Computed values

hybrid DFT (HSE06) run on GeO2(010) surface [#33], 7.2 Å slab finished: ⟨dNN⟩ = 1.699 Å, film thickness measured between the outermost atomic centers = 6.340 Å, minimum atomic pair distance r_min = 1.619 Å
DFT (r2SCAN) run on Ni5Zn2As(100) surface [#139], 9.0 Å slab finished: ⟨dNN⟩ = 2.430 Å, film thickness measured between the outermost atomic centers = 7.473 Å, minimum atomic pair distance r_min = 2.341 Å
DFT-PBEsol run on GaAlCl4 [P21/c], (001) surface, 4.7 Å film finished: ⟨dNN⟩ = 2.262 Å, film thickness measured between the outermost atomic centers = 3.481 Å, minimum atomic pair distance r_min = 2.151 Å
DFT (r2SCAN) run on CaMg5Y4(110) surface [#123], 10.7 Å slab finished: ⟨dNN⟩ = 3.247 Å, film thickness measured between the outermost atomic centers = 8.468 Å, minimum atomic pair distance r_min = 3.176 Å